DFT results

HSE06 hybrid DFT predicts that HfAgGa (P-6m2) has a lowest zone-center optical phonon frequency (negative if imaginary) of 87.11 cm-1.

HSE06 hybrid DFT gives B2 CoGa (#221) (+2% uniaxial strain along [001]) a calculated VBM–CBM gap of 0.00 eV.

r2SCAN meta-GGA predicts that SbP3 (#146) has a V/N of 23.0 A^3/atom.

PET-MAD-S 1.6 (machine-learned potential) gives MgZnIn2F6 (Fm-3m) a Voigt–Reuss–Hill shear modulus of 32.80 GPa, an E_Hill of 86.52 GPa, a C11 of 119.7 GPa, a C12 of 59.55 GPa, a C44 of 34.76 GPa and a Voigt-Reuss-Hill Poisson ratio ν_VRH of 0.319.

r²SCAN+D3(BJ) gives VSn2S5Se (#156) a lowest zone-center optical phonon frequency (negative if imaginary) of -138.5 cm-1.

r²SCAN+D4+SOC predicts that ZnAt2 (#137) has a V/N of 40.2 A^3/atom.

GAM predicts that Zr2TiRh (#123) has a lowest zone-center optical phonon frequency (negative if imaginary) of 123.0 cm-1.

EAM (force field) predicts that Mo4W5 (P-3m1) (+3% shear strain between [1-100] and [0001]) has an elastic strain energy of 6.496 meV atom⁻¹ and a shear stress of 4.367 GPa.

HSE06 hybrid DFT predicts that La2CuAl3 (#8) has a compression modulus of 60 GPa.

r2SCAN meta-GGA predicts that MgCdHg2Se4 (#121) has a conduction-band effective mass of 0.07 m₀.

r2SCAN meta-GGA gives InAlBP3 (#8) a V/N of 18.6 A^3/atom.

r2SCAN meta-GGA predicts that PtGeTe (#31) has a V/N of 21.6 A^3/atom.